Task: estimate the PBEsol result for monoclinic Li3TaO4 [C2/m] (-2% biaxial strain in the (001) plane).
Answer: largest Ta–ligand distance in the first coordination shell 2.012 angstrom and out-of-plane strain ε⊥ for the (001) orientation 1.013 %

Task: estimate the r2SCAN result for weberite-type La3TaO7 (+0.5% uniaxial strain along [100]).
Answer: largest Ta–ligand distance in the first coordination shell 1.999 angstrom and mean transverse normal strain -0.197 %

Task: estimate the r2SCAN result for InTaO4 [C2/m] (-0.75% uniaxial strain along [010]).
Answer: largest Ta–ligand distance in the first coordination shell 2.264 angstrom and mean transverse normal strain 0.240 %

Q: What does r2SCAN give for TaPt [Cmcm] (+3% biaxial strain in the (010) plane)?
A: The largest Ta–ligand distance in the first coordination shell is 2.886 angstrom and the out-of-plane strain ε⊥ for the (010) orientation is -2.341 %.

Q: What does r2SCAN+D3(BJ) give for monoclinic TaPtSe3Te [Cm] (-2.4% biaxial strain in the (100) plane)?
A: The largest Ta–ligand distance in the first coordination shell is 2.985 angstrom and the out-of-plane strain ε⊥ for the (100) orientation is 2.550 %.

Q: What does r2SCAN give for Co4ZrTaSi4 [Cmmm] (+0.8% biaxial strain in the (001) plane)?
A: The largest Ta–ligand distance in the first coordination shell is 3.032 angstrom and the out-of-plane strain ε⊥ for the (001) orientation is -0.422 %.

Task: estimate the r2SCAN result for monoclinic Ta6O [C2/m] (+2.4% biaxial strain in the (001) plane).
Answer: largest Ta–ligand distance in the first coordination shell 2.287 angstrom and out-of-plane strain ε⊥ for the (001) orientation -2.324 %

Q: What does r2SCAN give for M'-YTaO4 [P2/c] (-1.5% biaxial strain in the (010) plane)?
A: The largest Ta–ligand distance in the first coordination shell is 2.196 angstrom and the out-of-plane strain ε⊥ for the (010) orientation is 1.479 %.